## α-alumina, pair made of a Hf-on-Al substitution and a Ge-on-Al substitution, charge -1, spin 1/2, about C3 symmetry, nucleus: O with 4 Al at 1.86 to 1.98 Å, 3.02 Å from the atom with the most spin, mean of 3 alike
HSE06 results
¹⁷O HFC principal value Aii (lowest in magnitude): -18.5 MHz
¹⁷O HFC principal value Aii (second largest in magnitude): -18.6 MHz
¹⁷O A-tensor eigenvalue of largest magnitude: -26.3 MHz
core contribution to the ¹⁷O Fermi contact term: 1.53 MHz

## m-hafnium oxide, pair made of a N interstitial defect and a Ti-on-Hf substitution, charge 0, spin 1/2, about C1 symmetry, nucleus: O with 1 Ti at 1.94 Å and 2 Hf at 2.05 to 2.11 Å, 2.94 Å from the atom with the most spin
HSE06 results
remark: this charge is never the stable one
¹⁷O HFC principal value Aii (lowest in magnitude): -2.35 MHz
¹⁷O HFC principal value Aii (second largest in magnitude): -3.03 MHz
¹⁷O A-tensor eigenvalue of largest magnitude: -11.4 MHz
core contribution to the ¹⁷O Fermi contact term: 2.12 MHz